Computed values

[HSE06] Mg2PdO4 in Cmmm, S substituting for O (4-fold site), 3.12% S: lattice constant a = 5.953 Å, lattice constant b = 8.589 Å, lattice constant c = 2.998 Å, mean distance from the doped site to its 4 nearest neighbours = 2.358 Å, change in volume per atom = 1.444 %
[DD-RSH-CAM] magnesium cadmium zinc sulfide (MgCd2ZnS4) in R3m, neutral vacant S site (next to 3 Mg and 1 Zn), 32 atoms per supercell: calculated widest gap near the Fermi level = 2.545 eV, calculated gap between filled and empty levels = 2.545 eV
[HSE06] (11-20)-oriented U2SbN2 surface in P-3m1, 3.8-Å-thick slab: largest spin moment on one atom = 1.425 μB
[r2SCAN] intermetallic Ni2Cu in C2/c: calculated band gap = 0.00 eV
[PBEsol] sodium copper zirconium sulfide (NaCuZrS3) in Cmcm, substitutional Co impurity at the Cu site, on 1 of 6 sublattice sites: net spin moment of the cell = 2 μB, largest spin moment on one atom = 1.503 μB
[r2SCAN] (010)-oriented Si2GeN4 surface in P2_1/m, 7.4-Å-thick slab: calculated smallest direct gap = 1.342 eV
[PBEsol] intermetallic Ca2Zn4InGa3 in P-4m2, neutral vacant Zn site (site 1 of 3), 30-atom supercell, referenced to the pure elements: formation energy = 1.29 eV
[HSE06] intermetallic Mg4La2PdAu in Amm2, neutral interstitial N, 32-atom supercell, referenced to the pure elements (remark: doubtful: it includes the strain energy of another functional's geometry): formation energy = -1.17 eV
[PBEsol] magnesium mercury zinc sulfide (Mg2HgZnS4) in I-42m, (100) facet, 8.5-Å-thick slab: ionization potential = 5.74 eV
[r2SCAN] (11-20)-oriented intermetallic RhCo3Pt surface in R3m, 3.9-Å-thick slab: mean distance to the nearest neighbour = 2.377 Å, distance between the film's outermost nuclei = 2.768 Å, shortest distance between two atoms = 2.169 Å
[LDA] (11-20)-oriented MgZn3SSe3 surface in P3m1, 9.9-Å-thick slab: electron affinity = 4.06 eV
[HSE06] (001)-oriented SrPS4 surface in P-1, 14.9-Å-thick slab: calculated smallest direct gap = 3.704 eV
[r2SCAN+rVV10] (100)-oriented V-phase Sc2AlSi2 surface, 19.6-Å-thick slab (remark: doubtful: it includes the strain energy of another functional's geometry): surface energy = 1.72 J/m²
[r2SCAN+SOC] intermetallic HfPd6Al in P4/mmm, neutral vacant Pd site (next to 2 Al, 2 Hf and 8 Pd), 32-atom supercell, referenced to the pure elements: formation energy = 1.87 eV
[HSE06] hexagonal tungsten carbide in P-6m2, substitutional Lu impurity at the W site, on 1 of 18 sublattice sites (remark: doubtful: the average over energy may be far from the value at the Fermi level itself, and can even change the other way): density of states within about 0.4 eV of the Fermi level = 0.229 states/eV per atom
[PBEsol] Cd5Zn2STe6 in P1, neutral Cd vacancy (site 4 of 5), 28-atom cell, from the pure elements: formation energy = 2.32 eV
[SevenNet-0 (machine-learned potential)] intermetallic La2Ni2Ag in P4/mbm: bulk modulus = 75 GPa
[PBEsol] (11-20)-oriented intermetallic BaMgAuZn surface in R3m, 7.0-Å-thick slab: surface energy = 0.72 J/m²
[r2SCAN] radium gold indium oxide (Ra2AuInO4) in P4/mmm, substitutional Mg impurity at the Au site, on 1 of 4 sublattice sites: lattice constant a = 4.240 Å, lattice constant c = 8.577 Å, change in volume per atom = 0.654 %
[B3LYP] scandium silver titanium sulfide (ScAgTiS4) in Imma, substitutional Sb impurity at the Ti site, on 1 of 4 sublattice sites (remark: doubtful: a missing or small moment may come from starting with too little spin, or none): net spin moment of the cell = 0.000 μB, largest spin moment on one atom = 0.000 μB
[MS1] vanadium molybdenum phosphide (VMoP2) in P-3m1, (10-10) facet, 5.4-Å-thick slab: work function = 4.80 eV
[PBEsol] intermetallic BaPd2Al in R-3m, substitutional Ga impurity at the Al site, on 1 of 8 sublattice sites: substitution energy = 0.11 eV
[r2SCAN] titanium chromium silicide (Ti2CrSi2) in P4/mbm: density of states within about 0.4 eV of the Fermi level = 0.524 states/eV per atom, highest zone-centre vibration of the computed cell = 498.3 cm⁻¹
[r2SCAN+D3(BJ)] Hf2ZrS4Se2 in C2: hole mass (harmonic mean over directions) = 0.694 m_e